First-principles data

We ran SG4 on GaAl4N5 in Imm2 and found that its bulk modulus is 201 GPa. When Cd₂La₃Zn in P4/mmm is calculated with r²SCAN, the electronic density of states near the Fermi level (within about 0.2 eV) is 1.036 states/eV per atom, the G_VRH is 21.53 GPa, the Hill-averaged Young's modulus is 56.00 GPa, the second-order elastic constant C11 is 62.05 GPa, the second-order elastic constant C12 is 40.47 GPa and the second-order elastic constant C13 is 38.88 GPa. We ran SG4 on TiRh2In in Fm-3m (on the lattice of MgRh2In) (remark: without LO-TO splitting) and found that its highest Γ-point phonon frequency is 204 cm⁻¹. When CaTa2O6 in P4/mmm is calculated with GGA-PBEsol, the second-order elastic constant C33 is 472.1 GPa, the second-order elastic constant C44 is 53.55 GPa, the Poisson's ratio (Voigt–Reuss–Hill average) is 0.303, the longitudinal sound speed in the polycrystalline material is 7.051 km s⁻¹, the S-wave velocity of the polycrystalline material is 3.746 km s⁻¹ and the elastic Debye temperature θ_D is 524.3 K.